the reaction Ni(CH2CHCH2)(Cp)* → Ni(Cp)* + CH2CHCH2* on Ni-terminated δ-Ni2Si(100) (axes b < a < c) precovered with 3.8 Cl per nm² (1.05 nm² surface supercell) was studied in harmonic transition-state theory on optB88-vdW//rev-vdW-DF2 (remark: the same calculation in rev-vdW-DF2 missed its lab check on clean surfaces' barriers; the layer rearranges into a higher form than its reference, and a lower one may exist; the barrier may be too high, as the path starts above the reactants' lowest state; may be too fast, as any rise to the separated fragments isn't counted), where its log10 of the forward rate constant in s⁻¹ (200 °C) equals 9.4, its log10 of the forward rate constant in s⁻¹ (300 °C) equals 10.1 and its log10 of the forward rate constant in s⁻¹ (400 °C) equals 10.6.
Si(100)-(2×1) with one Br on each dimer atom and adsorbed CF$_2$ (coverage 0.85 per nm², reacted: its C on 2 Si, inserted into a surface bond, and in the surface 1 Si-Si bond opened) was studied in ωB97M-V//r2SCAN+rVV10 (remark: not checked against measurements; other products may be lower), where its reactive adsorption energy from the gas (negative if exothermic) equals -1.65 eV.
Within r2SCAN on HSE06 geometries, the $\mathrm{Ti_{Mg}}$-$\mathrm{V_{Mg}}$ associate in periclase (MgO) (charge +2, spin 1, about C2v symmetry, nucleus: Ti with 6 O at 1.88 to 2.10 Å, part of the defect, 4.58 Å from the atom with the most spin) (remark: transition-metal guests' couplings missed their lab check; HSE06, which gave the structure, may spread the hole too far; in a test radical the isotropic part was over 25% off the all-electron value) is found to have an isotropic ⁴⁷Ti hyperfine coupling a of -0.01 MHz and an axial ⁴⁷Ti hyperfine coupling b (A∥ = a + 2b) of -0.03 MHz.
Within PBEsol on r2SCAN geometries, Li diffusion via vacancies in Au [#225] (occupying the Au lattice site, associated with a missing Au atom) (remark: not checked against measurements) is found to have a migration barrier (in all three dimensions) of 0.71 eV, a top of the highest hop in which the guest moves (above the lowest guest-vacancy pair) of 0.41 eV and a solute-vacancy binding energy (positive if they attract) of -0.02 eV.